First-principles data

## orthorhombic CsTbZnSe3 [Cmcm, No. 63], iron dopant on a zinc site
DD-RSH-CAM results
remark: 4f levels left out
E(+1/0) - E_VBM: 0.95 eV
E_CBM - E(+1/0): 2.63 eV
E(0/-1) - E_VBM: 3.45 eV
E_CBM - E(0/-1): 0.13 eV

## diamond cubic Si [Fd-3m], (111) surface, ending in Si over Si
r2SCAN results
γ_surf: 1.77 J/m²
measured: surface energy = 1.23 J/m² ((111) face, fracture surface energy)

## orthorhombic La4PtAu3(010) slab [Pmm2, No. 25], terminated by La2Au2 over La2PtAu
r2SCAN results
electron work function: 3.04 eV

## SrGa12O19 [P63/mmc], (10-10) surface, ending in Sr (out of SrGa6O2) over O, half a plane of O, Ga6O2 (out of SrGa6O2) and 2 O, from the bulk band edges
r2SCAN results
electron affinity: 3.94 eV

## YPt2Si [Pnma], (010) surface, ending in YSi over Pt
r2SCAN results
electron work function: 3.10 eV

## orthorhombic Sc2SeS2 [Immm, No. 71], scandium vacancy
r²SCAN with HSE06 band edges results
remark: further charges may be stable
zero-phonon line energy E_ZPL for capture of a hole by the defect with charge 0: 1.15 eV
Franck–Condon shift for hole capture at charge 0: 0.96 eV
average phonon energy for hole capture in charge state 0: 20 meV
lower-bound estimate of the Huang–Rhys parameter S for hole trapping in charge state 0: 47.2
classical hole capture barrier from the configuration coordinate diagram (initial charge 0): 0.01 eV

## BaZn2Sb2 [Pnma], (101) surface, ending in Zn (out of BaZn) over Ba (out of BaZn) and Sb
r²SCAN+rVV10 results
azimuthally averaged tensile surface stress: 0.3 N/m

## rhombohedral tristrontium tungstate (Sr3WO6) [R-3, No. 148], native strontium interstitial
r²SCAN with HSE06 band edges results
remark: further charges may be stable
300 K emission peak width (FWHM) for capture of a VBM hole by the +1 charge state: 0.69 eV

## trigonal arsenic triselenide (As2Se3) [P-3m1, No. 164], (10-11) surface, terminated by As over 3 Se
r²SCAN+rVV10 results
γ_surf: 0.25 J/m²

## Chevrel phase CaMo6S8(11-20) slab, terminated by S over S
r2SCAN results
electron work function: 5.28 eV

## cubic yttrium dodecaboride (YB12) [Fm-3m, No. 225], dilute vanadium dopant on an yttrium site
r2SCAN results
dissolution enthalpy under solute-saturated conditions: 2.81 eV
solute misfit volume: -5.2 Å³ per solute atom
impurity moment μ_imp: 1.1 Bohr magnetons

## trigonal Mg2Ga2SeS4 [P-3m1, No. 164], magnesium antisite on the gallium site, growth conditions giving the lowest defect formation energy
r²SCAN+rVV10 with HSE06 band edges results
ΔHf (EF = E_VBM + Eg/2): -0.15 eV

## La2MgPd2 [P4/mbm], (100) surface, ending in Mg over Pd and, on the other side, ending in Pd over La
r2SCAN results
mean specific surface energy: 0.97 J/m²
mean tensile surface stress averaged over in-plane directions: 0.5 N/m

## trigonal MnInGaF6(2-1-14) slab [P312, No. 149], terminated by F over MnInGaF4, from the bulk band edges
r²SCAN+U results
electron affinity: 2.96 eV

## orthorhombic perovskite YGaO3(100) slab, terminated by 2 O over Y, from the bulk band edges
r2SCAN results
electron affinity: 2.24 eV

## tetragonal Mn2FeAl3(100) slab [P4/mmm, No. 123], terminated by half a layer of Mn2Fe over 3 Al
r2SCAN results
Δz of surface Mn (positive away from the slab center): -0.04 Å
Δz of surface Fe (positive away from the slab center): -0.26 Å